Simulation summary

| Formula | Space group | Case | Method | Result |
|---|---|---|---|---|
| tetragonal Ti-Ru compound Ti5Ru3 | P4/mmm | biaxially strained by +1.6% in the (100) plane | DFT (PBEsol) | density of states within about 0.2 eV of the Fermi level 0.727 states/eV per atom; energy relative to the unstrained cell 9.056 meV/atom; mean in-plane stress, positive in tension 6.104 GPa |
| cubic Mn-Ir-Co-Sn compound MnIrCoSn | F-43m | - | DFT (r2SCAN) | bulk modulus 184 GPa |